Simulation summary

crystal	case	method	remark	result
gas-phase reaction W(C6H6)2 → W(C6H6) + C6H6	-	PBE0-D3(BJ)	not checked against measurements; a ground state's spin is unsure	bond dissociation enthalpy at 298 K 387.9 kJ mol⁻¹; molar reaction entropy Δ_rS_m at 298 K and 1 bar 195 J/(mol K)
gas-phase reaction AlH3(C2H4) → AlH3 + C2H4	-	CCSD(T)//PBE0-D3(BJ)	-	bond dissociation enthalpy at 298 K 40.0 kJ mol⁻¹
gas-phase reaction BaCp2 → BaCp + Cp	-	ωB97M-V//PBE0-D3(BJ)	not checked against measurements	bond dissociation enthalpy at 298 K 384.6 kJ mol⁻¹; ΔrG (298 K, 1 bar) 337 kJ mol⁻¹; ΔrG (500 K, 1 bar) 302 kJ mol⁻¹; ΔrG (700 K, 1 bar) 268 kJ mol⁻¹
gas-phase reaction MnCp(C2Me2)(CO)2 → MnCp(CO)2 + butyne	C2Me2: 2-butyne, butyne: 2-butyne	PBE0-D3(BJ)	this method missed its lab check; a ground state's spin is unsure	bond dissociation enthalpy at 298 K 111.2 kJ mol⁻¹; molar reaction entropy Δ_rS_m at 298 K and 1 bar 201 J/(mol K)
gas-phase reaction GeH2(AsH3) → GeH2 + AsH3	-	ωB97M(2)//PBE0-D3(BJ)	not checked against measurements	bond dissociation enthalpy at 298 K 67.9 kJ mol⁻¹
gas-phase reaction TiBr4 → TiBr3 + Br	-	ωB97M-V//PBE0-D3(BJ)	unsure, as CCSD(T) disagrees	bond dissociation enthalpy at 298 K 271.9 kJ mol⁻¹; ΔrG (298 K, 1 bar) 227 kJ mol⁻¹; ΔrG (500 K, 1 bar) 196 kJ mol⁻¹; ΔrG (700 K, 1 bar) 165 kJ mol⁻¹
the gas-phase reaction Ir(MeCp)(cod) → Ir(MeCp) + cod	cod: 1,5-cyclooctadiene	CCSD(T)//PBE0-D3(BJ)	not checked against measurements	bond dissociation enthalpy at 298 K 509.3 kJ mol⁻¹
gas-phase reaction VO(OtBu)3 → VO(OtBu)2 + OtBu	-	r2SCAN-D4//PBE0-D3(BJ)	not checked against measurements	bond dissociation enthalpy at 298 K 384.0 kJ mol⁻¹
gas-phase reaction YCl2(hmds) → YCl2 + hmds	hmds: bis(trimethylsilyl)amido	ωB97M-V//PBE0-D3(BJ)	not checked against measurements	bond dissociation enthalpy at 298 K 505.1 kJ mol⁻¹; ΔrG (298 K, 1 bar) 440 kJ mol⁻¹; ΔrG (500 K, 1 bar) 393 kJ mol⁻¹; ΔrG (700 K, 1 bar) 346 kJ mol⁻¹
gas-phase reaction B(OH) → B + OH	-	r2SCAN-D4//PBE0-D3(BJ)	not checked against measurements	bond dissociation enthalpy at 298 K 646.0 kJ mol⁻¹
gas-phase reaction InCl2(OH) → InCl2 + OH	-	r2SCAN-D4//PBE0-D3(BJ)	not checked against measurements	bond dissociation enthalpy at 298 K 328.0 kJ mol⁻¹
the gas-phase reaction HfF4(CO) → HfF4 + CO	-	CCSD(T)//PBE0-D3(BJ)	not checked against measurements	bond dissociation enthalpy at 298 K 27.3 kJ mol⁻¹
gas-phase reaction Hf(NMe2)3(Me-amd) → Hf(NMe2)3 + Me-amd	Me-amd: N,N'-dimethylacetamidinato	PBE0-D3(BJ)	not checked against measurements	bond dissociation enthalpy at 298 K 451.2 kJ mol⁻¹; molar reaction entropy Δ_rS_m at 298 K and 1 bar 194 J/(mol K)
gas-phase reaction Bi(NMe2)3 → Bi(NMe2)2 + NMe2	-	r2SCAN-D4//PBE0-D3(BJ)	not checked against measurements	bond dissociation enthalpy at 298 K 167.9 kJ mol⁻¹
gas-phase reaction HfCp2(NEt2)2 → HfCp2(NEt2) + NEt2	-	PBE0-D3(BJ)	not checked against measurements	bond dissociation enthalpy at 298 K 283.5 kJ mol⁻¹; molar reaction entropy Δ_rS_m at 298 K and 1 bar 217 J/(mol K)
gas-phase reaction AlEtCl2 → AlEtCl + Cl	-	ωB97M(2)//PBE0-D3(BJ)	not checked against measurements	bond dissociation enthalpy at 298 K 496.2 kJ mol⁻¹
gas-phase reaction AlHEt2 → AlEt2 + H	-	ωB97M-V//PBE0-D3(BJ) in PySCF	not checked against measurements	bond dissociation enthalpy at 298 K 360.9 kJ mol⁻¹
gas-phase reaction NbPhF4 → NbF4 + Ph	-	PBE0-D3(BJ)	not checked against measurements	bond dissociation enthalpy at 298 K 267.5 kJ mol⁻¹; molar reaction entropy Δ_rS_m at 298 K and 1 bar 189 J/(mol K)
gas-phase reaction Hf(MeCp)Et3 → Hf(MeCp)Et2 + Et	-	r2SCAN-D4//PBE0-D3(BJ)	not checked against measurements	bond dissociation enthalpy at 298 K 276.5 kJ mol⁻¹
gas-phase reaction ZrCl(OMe)3 → ZrCl(OMe)2 + OMe	-	ωB97M-V//PBE0-D3(BJ)	not checked against measurements	bond dissociation enthalpy at 298 K 469.6 kJ mol⁻¹; ΔrG (298 K, 1 bar) 414 kJ mol⁻¹; ΔrG (500 K, 1 bar) 373 kJ mol⁻¹; ΔrG (700 K, 1 bar) 332 kJ mol⁻¹
the gas-phase reaction Y(iPr)3 → Y(iPr)2 + iPr	-	ωB97M-V//PBE0-D3(BJ)	not checked against measurements	bond dissociation enthalpy at 298 K 256.3 kJ mol⁻¹; ΔrG (298 K, 1 bar) 203 kJ mol⁻¹; ΔrG (500 K, 1 bar) 164 kJ mol⁻¹; ΔrG (700 K, 1 bar) 126 kJ mol⁻¹
gas-phase reaction MoF3(OH)2 → MoF3(OH) + OH	-	PBE0-D3(BJ)	not checked against measurements	bond dissociation enthalpy at 298 K 331.6 kJ mol⁻¹; molar reaction entropy Δ_rS_m at 298 K and 1 bar 175 J/(mol K)
gas-phase reaction MoO2F2 → MoO2F + F	-	PBE0-D3(BJ)	-	bond dissociation enthalpy at 298 K 538.9 kJ mol⁻¹; molar reaction entropy Δ_rS_m at 298 K and 1 bar 152 J/(mol K)
gas-phase reaction MoF5(NCO) → MoF5 + NCO	-	PBE0-D3(BJ)	not checked against measurements	bond dissociation enthalpy at 298 K 238.7 kJ mol⁻¹; molar reaction entropy Δ_rS_m at 298 K and 1 bar 188 J/(mol K)